First-principles data

crystal & space group & system & theory & remark & result \\
\hline
Ge (Fd-3m) doped with 1.56 at.% substitutional B (6.8×10²⁰ cm⁻³) & - & periodic array of neutral dopants, at the undoped r2SCAN lattice, no spin-orbit coupling, conduction band edge taken at L & HSE06 on r²SCAN geometries & this method missed its lab check & Burstein–Moss shift ΔE_BM (undoped host, rigid bands, same hole concentration) 0.598 eV; conductivity effective mass of the undoped host with the same number of holes in the rigid-band model 0.291 m_e; unscreened free-carrier plasma energy from rigid emptying of the undoped host's valence bands to the same hole concentration 1.80 eV \\
ZnInGaO4 & R3m & Nb_Zn, ordered model, charge +3, no free-carrier scattering, 1e20 defects/cm³ & HSE06 (partly with r²SCAN force constants) + T-matrix and Boltzmann transport & the same calculation in r2SCAN missed its lab check on dopants that give free carriers; the defect's scattering is probably a little low; the real, disordered material conducts heat much less well & mean phonon-defect scattering rate τ⁻¹ at a frequency of 0.5 THz 0.11 ns⁻¹; mean phonon-defect scattering rate τ⁻¹ at a frequency of 1 THz 2.1 ns⁻¹; mean phonon-defect scattering rate τ⁻¹ at a frequency of 1.5 THz 19 ns⁻¹; mean phonon-defect scattering rate τ⁻¹ at a frequency of 2 THz 190 ns⁻¹; mean phonon-defect scattering rate τ⁻¹ at a frequency of 3 THz 83 ns⁻¹; mean phonon-defect scattering rate τ⁻¹ at a frequency of 4 THz 86 ns⁻¹ \\
bare Cu(111) & - & reaction Hf(OtBu)4 → Hf(OtBu)3* + OtBu* (Hf(OtBu)4 = tetrakis(tert-butoxo)hafnium) at a full inhibitor layer of acetylacetone (enol) (bound by Hacac → C5H7O2* + ½ H2; 2.7 per nm²), 1.48 nm² cell & r²SCAN+rVV10 & not checked against measurements; the inhibitors move aside, over an unknown barrier & reaction energy from the separated reactants to the adsorbed products -0.17 eV \\
Cu2O(100) with a bridging OH density of 5.6 nm⁻², as a model of the native oxide on Cu & - & reaction O-H* + Ru(EtCp)(NC4H4) → O-Ru(EtCp)* + pyrrole (Ru(EtCp)(NC4H4) = (ethylcyclopentadienyl)(pyrrolyl)ruthenium), 1.43 nm² cell & optB88-vdW//r²SCAN+rVV10 & r2SCAN+rVV10 missed its lab check on barriers; a higher saddle may lie on the way & activation barrier from the adsorbed state 1.37 eV; ΔE_TS (vs. separated reactants) 0.16 eV \\
(001) MgO/CaO superlattice in the rock-salt structure & - & 1 and 1 cation planes in turn, stress-free, space group P4/mmm, pseudocubic axes a ≤ b, single domain at 0 K and fixed strain & r²SCAN+rVV10 with PBEsol's Born charges and ε∞ & not checked against measurements; r2SCAN+rVV10 misses the rise in permittivity seen in real (Be,Mg)O films & out-of-plane dielectric constant between fields of ±1 MV/cm 46.6; ΔP_⊥ at an out-of-plane field of 1 MV/cm 4.03 μC/cm2; volumetric energy density on charging to 1 MV cm⁻¹ perpendicular to the layer planes 1.90 J/cm³ \\
gas-phase reaction HfFCl3 → HfCl3 + F & - & - & PBE0-D3(BJ) & - & initial-state Hf-F bond length for the ligand that is lost 1.871 Å; total Wiberg-Mayer bond order to the dissociating ligand 0.89; relaxed bond force constant k_relaxed for the bond that dissociates 451 N/m; Σq_Bader over the atoms of the leaving ligand, reactant state -0.68 e; D_e (frozen fragment geometries) 674 kJ/mol \\
H–F pair (neutral atoms, isolated) & - & lowest electronic state found, positive if the F end is positive & scalar-relativistic r²SCAN & - & dipole moment with the atoms 0.6 Å apart -1.34 D; dipole moment with the atoms 0.7 Å apart -1.47 D; dipole moment with the atoms 0.8 Å apart -1.61 D \\
alpha-quartz SiO2 & - & C_Si–K_i center, charge +1, C1 symmetry, local vibrational mode: the 4th highest of 4, in a phonon gap & r2SCAN & its lab check passed, but had no case like this; may depend on the cell's size and k-points & ¹²C→¹³C isotope shift of the harmonic frequency for the defect's C atom -5.9 cm⁻¹ \\
an O vacancy holding one H in amorphous In-Ga oxide (In:Ga = 1:1) & - & mean over 3 sites with 3 In + 1 Ga around the site & HSE06 & a learned potential made the glass; not checked against measurements; in r2SCAN it would probably ionise first at some sites & lowest single-jump barrier, M–H → M′–H, charge +1 1.38 eV \\
gas-phase ion-pair formation e⁻ + CF3COMe → CF3C(O)CH2⁺ (rearranged) + H⁻ + e⁻ & - & parent molecule: 1,1,1-trifluoroacetone & r²SCAN-D4//ωB97X-D3(BJ) & not checked against measurements & thermochemical threshold E_th(0 K) 12.92 eV \\
Br atom elimination from OsBr2 upon gas-phase electron capture to leave the OsBr⁻ anion & - & - & B2GP-PLYP-D3(BJ)//ωB97X-D3(BJ) & not checked against measurements; includes a large, rough spin-orbit shift & thermochemical threshold E_th(0 K) 1.74 eV \\
wurtzite ZnO & P6_3mc & Ga_Zn–V_Zn center, charge 0, spin 1/2, about C1 symmetry, nucleus: Zn with 4 O at 1.93 to 2.00 Å, 2.0 Å from the atom with the most spin & PBEsol on HSE06 geometries & the isotropic part lacks core polarization & ⁶⁷Zn isotropic hyperfine interaction A_iso -13.5 MHz; axial hyperfine parameter b(⁶⁷Zn) (where A∥ = a + 2b) -1.94 MHz \\
reaction Ir(C2H4)2(acac)* + H* → Ir(C2H4)2* + Hacac* on Ir(111) & - & Hacac: acetylacetone (enol), acac: acetylacetonate & RPBE//rev-vdW-DF2 & only an estimate, as no saddle converged & activation barrier from reactants adsorbed at infinite separation 0.12 eV \\
the gas-phase dissociative ionization e⁻ + SeS2 → SeS + S⁺ + 2 e⁻ & - & - & PBE0-D3(BJ)//ωB97X-D3(BJ) & not checked against measurements & thermochemical threshold E_th(0 K) 12.81 eV \\
ferroelectric LiNbO3 & - & As_i & HSE06 & a lower state may be missing; the guest may have taken a host atom's site; a further charge may be stable; this method missed its lab check & highest stable defect charge state 5 e \\
gaseous GaH3(OMe2) & - & name: (dimethyl ether)trihydridogallium & ωB97M-V without VV10//ωB97X-D3(BJ) & not checked against measurements & mean electronic polarisability at zero frequency 9.85 Å^3 \\
Al_i in amorphous Al2SiO5 & - & mean over cells' lowest sites & HSE06 on r²SCAN geometries & not checked against measurements; a learned potential made the glass & (1+/0) donor level above the valence band 4.87 eV \\
aniline adsorbed on Si(111), with one CH3 on each top Si atom & - & coverage 0.87 per nm², intact & ωB97M-V//r²SCAN+rVV10 & not checked against measurements & E_ads (negative for stable adsorption) -0.48 eV \\
zincblende SiC & - & As_Si, charge +1, no free-carrier scattering, 1e20 defects/cm³ & HSE06 (partly with r²SCAN force constants) + T-matrix and Boltzmann transport & the same calculation in r2SCAN missed its lab check on dopants that give free carriers & average inverse relaxation time for phonon-defect scattering at 2 THz (mass term only) 0.21 ns⁻¹; average inverse relaxation time for phonon-defect scattering at 3 THz (mass term only) 1.4 ns⁻¹; average inverse relaxation time for phonon-defect scattering at 4 THz (mass term only) 6.4 ns⁻¹; average inverse relaxation time for phonon-defect scattering at 6 THz (mass term only) 120 ns⁻¹; average inverse relaxation time for phonon-defect scattering at 8 THz (mass term only) 120 ns⁻¹; average inverse relaxation time for phonon-defect scattering at 12 THz (mass term only) 51 ns⁻¹ \\
Pca2₁ Hf0.5Zr0.5O2 with 6.25% Cd on cation sites, compensated by vacancies on 3.12% of O sites & - & stress-free, one quasi-random Hf15Zr15Cd2O62 cell & r²SCAN+rVV10 & - & volume per cation 33.74 Å^3; mean displacement of the anions along the polar axis from the cubic fluorite positions 0.272 Å \\
freestanding (112)-oriented tetragonal ZrO2 (P42/nmc) thin film with a thickness of 8 cation layers & - & indexed on a 3.6 × 3.6 × 5.2 Å cell, with 3 × (O replaced by 2 F) on each face per 37 Å² cell & r²SCAN+rVV10 & not checked against measurements; it may have no barrier to the lower form; only metastable & surface energy σ (mean of both faces, relative to the crystal and free HF and H2O at 0 K) -1.13 J/m²; relative energy ΔE with the bulk m-phase (P21/c) and isolated HF and H2O at 0 K as reference states -264.3 meV per cation; formation energy of the F-substituted slab from the clean slab and HF with loss of H2O, per O replaced by 2 F (negative if favourable) -2.361 eV; E_rel with respect to the lowest minimum located for this film 2 meV per cation; absolute vacuum-level difference between the two surfaces 0.00 eV; shift in bulk-based ionization potential from the bare-slab value (averaged over both surfaces) 3.58 eV \\
CuAl2 & I4/mcm & Ag on Al's site & RPBE & not checked against measurements & E_f − E_f,min for Ag sites, Cu-rich limit bounded by zero native defect formation energy 0.00 eV; E_f − E_f,min for Ag sites, Al-rich limit bounded by zero native defect formation energy 0.41 eV; defect formation energy relative to the lowest-energy Ag site, with chemical potentials halfway between their extremes 0.00 eV \\
the reaction Ru(PhEt)(chd)(g) → Ru(s) + 5/6 cyclo[C(CHCH2)CHCHCHCHCH](g) + C6H6(g) + 4/3 CH4(g) & - & PhEt: ethylbenzene, chd: 1,3-cyclohexadiene & ωB97M(2) with measured sublimation enthalpies & the same calculation in ωB97M-V missed its lab check & ΔH_298K for the reaction -0.43 eV \\
amorphous phase of In-Ga-Zn-O with 10:1:1 cation stoichiometry & - & In atom (bonded to 5 O at 2.00 to 2.27 Å), defect-free, quenched sample 2 & r²SCAN with semicore states & such values missed their lab check, which had only other elements; a learned potential made the glass; the sign means little, as η is near 1 & ¹¹⁵In nuclear quadrupole coupling constant (C_Q) -173 MHz \\